formula	space group	theory	result
Ca$_{4}$ZrTi$_{3}$Ge$_{4}$O$_{20}$	#2	r2SCAN, harmonic	min ω$_{opt}$(Γ) (r2SCAN, < 0 if imaginary) 74 1/cm; r2SCAN maximum zone-center phonon frequency without the nonanalytic correction 879 1/cm; lowest cell-doubling phonon frequency (r2SCAN, negative if imaginary) 47 1/cm; wavenumber of the largest imaginary mode at the r²SCAN level (written as negative, 0 if absent) 0 1/cm; maximum phonon energy ħω_max (r²SCAN) 897 1/cm; avg. phonon freq. (DFT, r2SCAN) 376 1/cm
CaGe$_{4}$O$_{9}$	#150	r2SCAN, harmonic	min ω$_{opt}$(Γ) (r2SCAN, < 0 if imaginary) -20 1/cm; r2SCAN maximum zone-center phonon frequency without the nonanalytic correction 932 1/cm; lowest cell-doubling phonon frequency (r2SCAN, negative if imaginary) -33 1/cm; wavenumber of the largest imaginary mode at the r²SCAN level (written as negative, 0 if absent) -33 1/cm; maximum phonon energy ħω_max (r²SCAN) 933 1/cm
Ca$_{3}$Sn$_{2}$N$_{2}$	#139	r2SCAN, harmonic	min ω$_{opt}$(Γ) (r2SCAN, < 0 if imaginary) 74 1/cm; r2SCAN maximum zone-center phonon frequency without the nonanalytic correction 658 1/cm; lowest cell-doubling phonon frequency (r2SCAN, negative if imaginary) 20 1/cm; wavenumber of the largest imaginary mode at the r²SCAN level (written as negative, 0 if absent) 0 1/cm; maximum phonon energy ħω_max (r²SCAN) 658 1/cm; avg. phonon freq. (DFT, r2SCAN) 225 1/cm
La2Hg3Sn3	Pmmm	r2SCAN, harmonic	min ω$_{opt}$(Γ) (r2SCAN, < 0 if imaginary) 29 1/cm; r2SCAN maximum zone-center phonon frequency without the nonanalytic correction 142 1/cm; lowest cell-doubling phonon frequency (r2SCAN, negative if imaginary) -17 1/cm; wavenumber of the largest imaginary mode at the r²SCAN level (written as negative, 0 if absent) -17 1/cm; maximum phonon energy ħω_max (r²SCAN) 151 1/cm